DFT results

| compound | system | functional | remark | result |
|---|---|---|---|---|
| amorphous In2O3 | O atom (bonded to 4 In; 3.72 Å from the defect) at an O vacancy with one H 2.6 Å away (charge -1; as H on metal; the missing O was bonded to 4 In; the metals nearest to the vacant site are In at 1.8 Å, In at 2.1 Å, In at 2.3 Å, In at 3.0 Å and In at 3.9 Å) | LAK on r2SCAN geometries | such values missed their lab check; a learned potential made the glass; it may ionize in a larger cell; metals trap two of the electrons, and in HSE06 such forms are almost never as stable as charge +1 | C_Q(¹⁷O) -1.60 MHz |
| rearranged form of fluorinated wurtzite ZnO(10-10), with F | recoil ejection of O from the surface, kick along the outward normal to the O atom, which has 4 O-Zn bonds to the surface and lies 1.75 Å below the highest atom, 1.34 nm² cell at 0 K | RPBE on r2SCAN geometries | not checked against measurements | energy required to fully detach neutral O without re-optimisation of any atomic positions 6.11 eV |